DFT results

Crystal; Method; Remark; Result
GaN with an amorphous La0.6Si0.4O1.7 overlayer; r²SCAN; a learned potential made the glass; "mass density of the insulator 4.93 g/cc; high-frequency dielectric constant of the insulator 3.39"
RuAl(100) grown on AlGa3N4(010) [wurtzite (11-20)]; r²SCAN+rVV10; -; "shortest distance across the interface 1.98 Å; interface dipole -0.0166 eV"